[HSE06 on r2SCAN geometries] amorphous InGaZnO4 (cooled at 3 K/ps), Ga atom (bonded to 4 O; 3.41 Å from the defect) at an O vacancy holding one H (charge +1; as H on metal; the missing O was bonded to 2 Ga and 2 Zn; nearest metals Zn at 1.6 Å, Zn at 2.2 Å, Ga at 2.3 Å, Ga at 2.6 Å and Ga at 3.5 Å) (remark: such values missed their lab check; a learned potential made the glass): ⁷¹Ga quadrupole coupling constant (C_Q) = 8.6 MHz